DFT results

[HSE06 ΔSCF on r2SCAN+rVV10 geometries] amorphous HfO2 bearing 6.7 OH groups per square nanometer, Ti atom (bonded to 4 I, and to 2 O of the surface) of intact adsorbed TiI4, coverage 0.84 per nm² (remark: not checked against measurements; one small patch, and a learned potential made the glass; less sure, as electrons probably drifted into a level that the hole pulls down; less sure for a transition metal in a compound): core-level Ti 2p3/2 binding-energy shift (relative to Ti bonded to 4 I in gaseous titanium tetraiodide) = -1.18 eV
[r2SCAN ΔSCF on r2SCAN+rVV10 geometries] bare C54-TiSi2(001), surface Ti atom (bonded to 8 Si, and to Br of the adsorbate; 0.1 Å above the adsorbate-free surface's top heavy atom; one of 2 alike) beside reacted Br2 (split into 2 × Br (on Ti)), coverage 0.64 per nm² (remark: its lab check passed, but had no case like this; the thin slab distorts; the surface is metastable, as it has a lower form; other products may be lower): core-level Ti 2p3/2 binding-energy shift (relative to the substrate's own line) = 0.89 eV, initial-state part of the Ti 2p3/2 shift (relative to the substrate's own line) = 1.20 eV, final-state (screening) part of the Ti 2p3/2 shift (relative to the substrate's own line) = -0.31 eV
[r2SCAN ΔSCF on r2SCAN+rVV10 geometries] bare TiN(100), surface Ti atom (bonded to 5 N and H; 0.1 Å below the adsorbate-free surface's top heavy atom) beside the adsorbed product of the step Si2H6 → SiH3* + SiH3*, coverage 0.86 per nm² (remark: its lab check passed, but had no case like this; the product may have lower forms): core-level Ti 2p3/2 binding-energy shift (relative to the substrate's own line) = -0.04 eV, initial-state part of the Ti 2p3/2 shift (relative to the substrate's own line) = 0.01 eV, final-state (screening) part of the Ti 2p3/2 shift (relative to the substrate's own line) = -0.05 eV
[PBEsol ΔSCF on r2SCAN+rVV10 geometries] anatase TiO2(001) hydroxylated to 4.7 terminal OH groups/nm², surface Ti atom (bonded to 5 O, and to N of the adsorbate; 1.6 Å below the adsorbate-free surface's top heavy atom) beside intact adsorbed trisilylamine, coverage 0.78 per nm² (remark: its lab check passed, but had no case like this; the real surface's full reconstruction is left out; less sure for a transition metal in a compound): core-level Ti 2p3/2 binding-energy shift (relative to the substrate's own line) = -0.08 eV
[HSE06 ΔSCF on r2SCAN+rVV10 geometries] amorphous Ta2O5 with 4.7 OH per nm², Ti atom (in Cl3Ti; bonded to 3 Cl, and to 3 O of the surface) of the adsorbed product of the step O-H* + TiCl4 → O-TiCl3* + HCl, coverage 0.79 per nm² (remark: not checked against measurements; one small patch, and a learned potential made the glass; the surface is metastable, as it has a lower form; the product may have lower forms; less sure, as electrons probably drifted into a level that the hole pulls down; less sure for a transition metal in a compound): core-level Ti 2p3/2 binding-energy shift (relative to Ti bonded to 4 Cl in gaseous TiCl4) = -1.88 eV
[r2SCAN ΔSCF on r2SCAN+rVV10 geometries] Ru(0001), with a quarter layer of O in hcp hollows (2×2), Ti atom (in Br3Ti; bonded to 3 Br, and to O and 2 Ru of the surface) of reacted TiBr4 (split into Br3Ti (on O and Ru) and Br (on Ru)), coverage 0.99 per nm² (remark: not checked against measurements; other products may be lower; less sure for a transition metal in a compound): core-level Ti 2p3/2 binding-energy shift (relative to Ti bonded to 4 Br in gaseous TiBr4, after adding the adsorbate-free surface's work function) = -3.77 eV, initial-state part of the Ti 2p3/2 shift (relative to Ti bonded to 4 Br in gaseous TiBr4, after adding the adsorbate-free surface's work function) = -1.00 eV, final-state (screening) part of the Ti 2p3/2 shift (relative to Ti bonded to 4 Br in gaseous TiBr4, after adding the adsorbate-free surface's work function) = -2.77 eV
[RPBE ΔSCF on r2SCAN+rVV10 geometries] bare Mo(110) surface, Ti atom (bonded to 4 Br, and to 4 Mo of the surface) of intact adsorbed TiBr4, coverage 0.89 per nm² (remark: not checked against measurements; partly dissociated, with a bond stretched by over 18%; at best metastable, as a reacted form is lower; less sure for a transition metal in a compound): core-level Ti 2p3/2 binding-energy shift (relative to Ti bonded to 4 Br in gaseous TiBr4, after adding the adsorbate-free surface's work function) = -5.36 eV
[RPBE ΔSCF on r2SCAN+rVV10 geometries] adsorbate-free (111) surface of CoSi2 with Si/Co/Si as its top three atomic layers, Ti atom (bonded to 4 I, and to Co and 3 Si of the surface) of intact adsorbed TiI4, coverage 0.91 per nm² (remark: not checked against measurements; partly dissociated, with a bond stretched by over 18%; at best metastable, as a reacted form is lower; less sure for a transition metal in a compound): core-level Ti 2p3/2 binding-energy shift (relative to Ti bonded to 4 I in gaseous titanium tetraiodide, after adding the adsorbate-free surface's work function) = -2.95 eV
[r2SCAN ΔSCF on r2SCAN+rVV10 geometries] GaAs(110) (clean surface), Ti atom (in Cl3Ti; bonded to 3 Cl, and to As of the surface) of the adsorbed product of the step TiCl4 → TiCl3* + Cl*, coverage 0.74 per nm² (remark: not checked against measurements; the product may have lower forms; less sure, as electrons probably drifted into a level that the hole pulls down; less sure for a transition metal in a compound): core-level Ti 2p3/2 binding-energy shift (relative to Ti bonded to 4 Cl in gaseous TiCl4) = -3.54 eV, final-state (screening) part of the Ti 2p3/2 shift (relative to Ti bonded to 4 Cl in gaseous TiCl4) = -3.09 eV
[RPBE ΔSCF on r2SCAN+rVV10 geometries] bare Ir(111) surface, Ti atom (bonded to 4 O, and to Ir of the surface) of intact adsorbed Ti(OMe)4, coverage 0.98 per nm² (remark: not checked against measurements; less sure for a transition metal in a compound): core-level Ti 2p3/2 binding-energy shift (relative to Ti bonded to 4 O in gaseous Ti(OMe)4, after adding the adsorbate-free surface's work function) = -1.62 eV